Simulation summary

## SnSiO4 (Pmmm), at 5 GPa
r²SCAN results
volume per atom: 9.9 Å^3/atom

## YGa3InN5 (Imm2, #44)
r²SCAN results
volume per atom: 11.2 Å^3/atom

## ordered Hf0.25Zr0.75O2 (Pmm2, #25)
MACE-MPA-0 (machine-learned potential) results
volume per atom: 11.7 Å^3/atom

## Fe13Mn3 (P4/mmm, #123), ε_biax = +1.5% in the (001) plane
MEAM (force field) results
volume per atom: 12.0 Å^3/atom